Calculated properties

Task: estimate the PBEsol result for the band of the skeletal bend at C bonded to three C and Ru (mixed with the skeletal bend at Ru bonded to five C and two O; the 4th highest in wavenumber of 4 such; one mode per cell) at the reacting site after the step O-H* + Ru(EtCp)(dmpd) → O-Ru(dmpd)* + EtCpH (dmpd = 2,4-dimethylpentadienyl) on SiO$_2$(101) (α-cristobalite, 4.9 single silanols/nm²) (1.6 nm² cell) (remark: not checked against measurements; the product may have lower forms; rough, from few k-points).
Answer: absolute IR intensity A per cell (E ∥ surface, both directions summed) 0.2 km/mol

Task: estimate the r2SCAN+rVV10 result for the band of the antisymmetric deformation of CH3 bonded to C (the higher in wavenumber of 2 such; 3 modes per cell) at the reacting site after the step ZnEt2 → ZnEt* + Et* on Ru(0001) covered by a quarter monolayer of hcp-hollow O in a (2×2) structure (1.0 nm² cell) (remark: not checked against measurements; the product may have lower forms).
Answer: surface-normal component of the infrared intensity per cell 0.7 km/mol